Task: estimate the r²SCAN+rVV10 result for a 6-atom Fe cluster on Ru(0001) (lowest form found, unreacted with the surface) (remark: this method missed its lab check; the program warned about an electronic state; its magnetic state differs between methods).
Answer: energy cost of splitting off one atom as an isolated adatom 0.30 eV

Task: estimate the HSE06 ΔSCF on r²SCAN+rVV10 geometries result for a C atom (in a molecule with no bond to the surface; bonded to N and 2 C; C-N 1.37 Å, C-C 1.40 to 1.41 Å) of intact adsorbed benzotriazole on non-crystalline SiO2 carrying 4.1 OH per nm² of surface (at a coverage of 0.69/nm²) (remark: its lab check passed, but had no case like this; one small patch, and a learned potential made the glass; the surface is metastable, as it has a lower form).
Answer: EB(C 1s) (adsorbate-free surface E_vac = 0, calibrated to one experimental line) 291.20 eV

Task: estimate the PBEsol + defect scattering theory result for Ir_Ti in TiSi2 in Fddd (a < b < c axis setting) (remark: not checked against measurements).
Answer: average residual resistivity per at.% over crystal directions, dilute limit 28.4 μΩ cm per at.%

Q: What does harmonic transition-state theory on r²SCAN+rVV10//rev-vdW-DF2 give for MoO(HCl)N_ads → MoON_ads + HCl_ads on Mo2N(001) (β phase, Mo/N surface termination) (remark: the same calculation in rev-vdW-DF2 missed its lab check on barriers)?
A: The 200 °C forward rate constant, log10(k/s⁻¹) is 7.1, the 300 °C forward rate constant, log10(k/s⁻¹) is 8.1, the 400 °C forward rate constant, log10(k/s⁻¹) is 8.9 and the base-10 logarithm of the per-site reverse rate constant in s⁻¹ at 300 °C and unit coverages is 7.8.

Q: What does HSE06 on r²SCAN geometries give for an O atom (bonded to 2 In and 1 Ga; 3.17 Å from the defect) at interstitial H (charge -1; as a hydroxyl; nearest metals Zn at 2.5 Å, In at 2.5 Å, In at 2.6 Å, Zn at 2.6 Å and In at 3.6 Å) in InGaZnO4 in a low-density amorphous state at 5.24 g/cm³ (remark: such values missed their lab check; a learned potential made the glass; metals trap two of the electrons, and in HSE06 such forms are almost never as stable as charge +1; includes a lasting rearrangement of the glass)?
A: The ¹⁷O C_Q is 5.03 MHz.

Task: estimate the ωB97X-D3(BJ) result for gaseous SnCl3(NEtMe)⁺ (doublet, cation of: trichloro(ethylmethylamido)tin) (remark: the ion is at best metastable).
Answer: ZPE correction 3.099 eV

Q: What does PBE0-D3(BJ)//ωB97X-D3(BJ) give for the gas-phase dissociative ionization e⁻ + MoCl5(OMe2) → MoCl4(OMe2)⁺ + Cl + 2 e⁻ (remark: not checked against measurements)?
A: The 0 K thermochemical threshold energy is 9.94 eV.

Q: What does HSE06 ΔSCF on r²SCAN+rVV10 geometries give for a Hf atom (bonded to 4 Cl and H) of intact adsorbed HfCl4 on dimerized Si(100) (2×1) with a monolayer of H, one on each dimer atom (at a coverage of 0.85/nm²) (remark: its lab check passed, but had no case like this; its calibration, in a metal, may not carry over; less sure, as electrons probably drifted into a level that the hole pulls down; less sure for a transition metal in a compound)?
A: The EB(Hf 4f7/2) (adsorbate-free surface E_vac = 0, calibrated to one experimental line) is 22.47 eV.

Q: What does ωB97X-D3(BJ) give for the gas-phase ligand-exchange TS for BCl3 + AlI3 → BCl2I + AlClI2 (step 1 of 2 along the singlet reaction coordinate)?
A: The Al–Cl distance (bond formed in the reaction) is 2.39 Å and the Mayer bond order for the aluminum–chlorine bond established in the course of the reaction is 0.52.

Q: What does PBEsol + Boltzmann transport with electron-phonon scattering give for SrSn in Cmcm (axis convention c < a < b) (remark: the same calculation in r2SCAN missed its lab check on Hall coefficients for a constant mean free path; so anisotropic that a polycrystal's value can lie far from the mean)?
A: The weak-field ordinary Hall coefficient at 295 K with the magnetic field along the a axis is -11.4 ×10⁻¹⁰ m³/C, the ordinary Hall effect (OHE) coefficient in a weak b-axis magnetic field at 295 K (negative for electrons) is 9.57 ×10⁻¹⁰ m³/C, the 295 K low-field ordinary Hall coefficient (B along c, electrons negative, holes positive) is 2.16 ×10⁻¹⁰ m³/C and the low-field ordinary Hall constant at 295 K, averaged over field directions (positive if hole-like) is 0.100 ×10⁻¹⁰ m³/C.

Q: What does ωB97M-V/SMD//B3LYP-D4 give for the second transition state for cleavage of the Si-N bond in the silicon nitride cluster model Si(NH2)(OH)2-NHSiH3 by aqueous HF2⁻ (3 further explicit waters, etchant at 1 mol/L, associative path; at this point: H transfer)?
A: The Wiberg bond order between the central Si and the leaving N is 0.54, the charge of the central Si in Knizia's intrinsic atomic orbital scheme is 1.87 e and the q_IAO(leaving N) is -1.04 e.

Q: What does one-shot HSE06 on r²SCAN+rVV10 orbitals and geometries give for a T-phase (P42/nmc) ZrO2 (001) film with 6 layers of metal ions and vacuum on both sides (HF adsorbed on both surfaces at 2 per 26 Å² each, indexed to lattice parameters 3.6, 3.6 and 5.2 Å) (remark: this method missed its lab check; it may have no barrier to the lower form; sensitive to the arrangement of H; only metastable; the k-mesh can miss a band edge)?
A: The depth of the bulk valence band maximum below the average of the two surface vacuum levels is 8.79 eV.

Task: estimate the ωB97M-V/C-PCM//B3LYP-D4 result for the aqueous cleavage of the Si-O bond of Si(OH)F2-OSiH3 (a cluster model of SiO2) by HF2⁻ (4 further explicit waters, etchant at 1 mol/L, associative path) (remark: this method missed its lab check; in ωB97M-V/SMD it lies below a neighboring minimum, so is no barrier from that side).
Answer: relative Gibbs energy of the third transition state (hydrogen transfer, 25 °C, separated reactants = 0) -4.5 kJ/mol

Task: estimate the PBE0-D3(BJ)//ωB97X-D3(BJ) result for gaseous PMe (name: methylphosphorus) (remark: not checked against measurements).
Answer: IP_vert 9.10 eV, ionization energy (adiabatic) 8.90 eV, vertical electron affinity 0.47 eV, adiabatic electron affinity Eea 0.54 eV and first VDE of the corresponding monoanion 0.55 eV

Q: What does DFT-r2SCAN give for interstitial H in amorphous In-Ga-Zn oxide (In:Ga:Zn = 1:3:2) (charge -1, with H bonded to In at 1.80 Å, Zn at 1.98 Å, and 2.50 Å from the nearest O) (remark: a learned potential made the glass; this method's wavenumbers just missed their lab check)?
A: The highest hydrogen mode frequency, harmonic is 1616 1/cm and the net atomic charge of H from Bader analysis is -0.44 e.

Task: estimate the DFT-r2SCAN result for Cl_Ni in Ni2Si in Pnma (Wyckoff 4c site of Ni, shortest interatomic distance 2.32 Å (to Si)) (remark: not checked against measurements).
Answer: formation energy relative to the most stable Cl site in the extreme Ni-rich limit, where a native defect has zero formation energy 2.78 eV, formation energy relative to the most stable Cl site in the extreme Si-rich limit, where a native defect has zero formation energy 0.00 eV and E_f − E_f,min for Cl sites at mid-range chemical potentials 1.10 eV

Task: estimate the scalar-relativistic r²SCAN result for a pair of neutral P and W atoms in vacuum (lowest unrestricted SCF solution located).
Answer: Nα − Nβ at R = 1.2 Å 1, Nα − Nβ at R = 1.4 Å 3, Nα − Nβ at R = 1.5 Å 3, Nα − Nβ at R = 1.6 Å 3, Nα − Nβ at R = 1.8 Å 3 and Nα − Nβ at R = 2 Å 3

Task: estimate the r²SCAN+rVV10 result for methylsilane adsorbed on clean Ge(100)-p(2×2) with buckled dimers (1.28 nm² supercell).
Answer: adsorption energy of the intact molecule, negative when bound -0.53 eV

Task: estimate the DFT-PBEsol result for polar o-ZrO2 with 3.12% of the cations replaced by Mg and 1.56% of the O sites left vacant as compensation (film constrained in plane to the (001) net of the polar phase, biaxially strained by +3%, own lowest-energy orientation, alloy modeled by one Zr31MgO63 SQS) (remark: not checked against measurements).
Answer: energy referenced to the polar Pca21 film -21.1 meV per formula unit

Task: estimate the r²SCAN-D4//ωB97X-D3(BJ) result for the addition MoOCl4(g) + SiH2Cl2(g) → Mo(SiH2ClO)Cl5(g) (remark: not checked against measurements).
Answer: ΔrH(298 K) 30.9 kJ/mol

Task: estimate the LAK on r²SCAN geometries result for 1.56 at.% Al-substituted Ge (Fd-3m, impurity density 6.8×10²⁰ cm⁻³) (neutral dopants on a regular lattice, r2SCAN cell of the dopant-free crystal, SOC off, L valley used for the CBM) (remark: the same calculation in HSE06 missed its lab check).
Answer: absorption-edge blueshift 0.564 eV, hole effective mass from the plasma frequency 0.300 m₀ and bare plasma energy 1.77 eV

Q: What does r²SCAN + defect scattering theory give for In_Al in RuAl in Pm-3m (remark: not checked against measurements)?
A: The Δρ0/c in the dilute limit is 0.722 μΩ cm per at.%.

Q: What does r²SCAN+rVV10 give for atomic N on the AlN(0001) surface with its top Al atoms 75% NH2-capped and 25% NH3-capped (surface coverage 1.00 /nm²) (remark: not checked against measurements; the slab has an unscreened polarization field; at best metastable, as a reacted form is lower in r2SCAN+rVV10)?
A: The binding energy to the surface (negative if bound) is -0.94 eV and the binding energy relative to ½ N2 (negative = more stable than ½ N2) is 3.85 eV.

Task: estimate the DFT-r2SCAN result for Si at the bcc-Mo Σ17 (530)[001] symmetric tilt grain boundary (1 solute atom per 0.87 nm²) (remark: not checked against measurements).
Answer: surface binding energy of the solute relative to a substitutional site in bulk Mo, negative for binding, at the most stable site on either fracture surface -1.76 eV

Q: What does r²SCAN+rVV10 give for wurtzite BeO with Zn on 16.7% of the cation sites (stress-free, one quasi-random Be40Zn8O48 cell) (remark: not checked against measurements)?
A: The low-frequency dielectric constant for E ⊥ c, clamped cell is 7.39, the static k value along c at fixed strain is 8.28, the optical dielectric constant normal to the c-axis is 3.14 and the electronic contribution-only relative permittivity ε∞,33, 3 ∥ c is 3.21.

Task: estimate the harmonic transition-state theory on RPBE//rev-vdW-DF2 result for loss of one Br atom from adsorbed SiBr3CH3 to the surface, forming SiBr2CH3* and Br*, on Si-terminated MoSi2(112) in the tetragonal phase.
Answer: base-10 logarithm of the per-site reverse rate constant in s⁻¹ at 300 °C and unit coverages -6.4 and log10 of the reactive sticking coefficient at 300 °C -14.0

Task: estimate the a collision-limit estimate on PBE0-D3(BJ) result for the gas-phase reaction WOCl4(SMe2) → WOCl4 + Me2S (remark: not checked against measurements).
Answer: log10 of the upper limit to the high-pressure-limit rate constant (s⁻¹) at 200 °C 10.3, log10 of the upper limit to the high-pressure-limit rate constant (s⁻¹) at 300 °C 11.7 and log10 of the upper limit to the high-pressure-limit rate constant (s⁻¹) at 400 °C 12.6

Q: What does DFT-r2SCAN give for a Zn atom (bonded to 4 O; 3.96 Å from the defect) at interstitial H (charge -1; as a hydroxyl; nearest metals Zn at 2.5 Å, Zn at 2.7 Å, Zn at 2.8 Å, Ga at 2.9 Å and Ga at 3.0 Å) in amorphous Ga-Zn-O with Ga:Zn = 1:2 (remark: not checked against measurements; a learned potential made the glass; it may ionize in a larger cell; metals trap two of the electrons, and in HSE06 such forms are almost never as stable as charge +1; without the cell's charged background, about 0.2 eV higher per unit of positive charge; with the core hole its sign may differ)?
A: The initial-state ΔBE(Zn 1s) vs. the Zn mean in the defect-free film is -0.49 eV and the initial-state ΔBE(Zn 1s) vs. the same atom without the defect is -0.31 eV.

Task: estimate the r²SCAN-D4//PBE0-D3(BJ) result for the gas-phase reaction AlBr2 → AlBr + Br (remark: not checked against measurements).
Answer: BDE at 298 K 263.4 kJ/mol

Q: What does DFT-HSE06 give for Y adatom on free-standing monolayer h-BN (remark: the electrons may not be bound; the conduction band edge is a weakly bound state; such values missed their lab check)?
A: The charge-state transition level (0/-) under the CBM is 0.33 eV.

Q: What does CCSD(T)//ωB97X-D3(BJ) give for the electron-attachment-induced fragmentation of vapor-phase SnFI2 into SnFI⁻ and neutral I (remark: not checked against measurements)?
A: The 0 K thermochemical threshold energy is -0.79 eV.

Q: What does DFT-HSE06 give for Ti on Si's site next to a vacancy of C in 4H-SiC in P63mc (on the hexagonal site of C and the quasi-cubic site of Si, net spin 1 μB at charge +1 and 0 μB at charge 0) (remark: the spin is unsure; such values missed their lab check)?
A: The emission FWHM at 0 K for electron capture in charge state +1 is 0.38 eV and the free-to-bound emission linewidth at 0 K (hole capture in charge state 0) is 0.38 eV.